Calculated properties

At the GGA-PBE level, a (010)-oriented CoVSi surface (#62) (5.3 Å thick) shows a WF of 4.67 eV.